a rearranged form of amorphous Si3N4 with F and NH, after adsorbing 5.2 HF per nm², 1.16 nm² cell; r2SCAN+rVV10 (remark: a rebuilt layer, which a real surface needn't reach; one patch of a glass that a learned potential made); avg. Bader partial charge, added F on 1 Si: -0.87 e; average F–Si bond length of added F bonded to 1 Si: 1.620 Å